formula & space group & case & method & remark & result \\
\hline
La2O3 bulk & P-3m1 & etch reaction 1/2 La2O3(s) + 3 HCl(g) + NH3(g) → LaCl3(NH3)(g) + 1.5 H2O(g) & ωB97M-V//r2SCAN+rVV10 & only r2SCAN+rVV10 has a lab check's verdict; the last uptake includes an O atom's return to its site & overall reaction energy, normalized per atom removed -0.63 eV \\
(100) germanium substrate, originally bare with buckled dimers in a p(2×2) pattern, that has taken up 1.6 × 10¹⁴ O atoms cm⁻² & - & recoil ejection of GeO from the surface, outward-normal kick to the whole GeO group incl. shared ligands, 3 Ge-Ge, 1 Ge-O and 1 O-Ge bonds to the surface, Ge 0.82 Å below the highest atom, 1.28 nm² cell, 0 K & PBEsol on r2SCAN geometries & the same calculation in r2SCAN missed its lab check on differences between elements' cohesive energies & energy to remove a neutral GeO fragment to infinity without any relaxation 5.11 eV \\